Simulation summary

compound	symmetry	case	measured	theory	calculated electronic band gap [eV]
trigonal Ta3Zr3CN2	P3m1	-	-	hybrid DFT (HSE06)	0.00
tetragonal ordered Mg0.75Zn0.25O	P4/mmm	-	-	hybrid DFT (HSE06)	4.50
zinc-blende SiGe	F-43m	-	Si0.5Ge0.5 (alloy, amorphous): optical gap = 1.43 eV (film, hydrogenated a-Si,Ge:H, about 50 at.% Ge, magnetron sputtered, Tauc plot)	DFT-LDA	0.54
MgLa2GeO6	R-3	-	-	hybrid DFT (HSE06)	6.11
tetragonal Ru2Al3	I4/mmm	-3% equibiaxial strain in (110)	-	DFT (PBEsol)	0.00
monoclinic ordered Sn0.25Ge0.5Si0.25O2	C2/m	-	-	DFT (r2SCAN)	2.76
rhombohedral ordered Hg0.5Zn0.5S	R3m	-	-	DFT (r2SCAN)	0.60
Ga2Al3N3P2	R3m	at 2.5 GPa	-	r2SCAN+SOC	0.00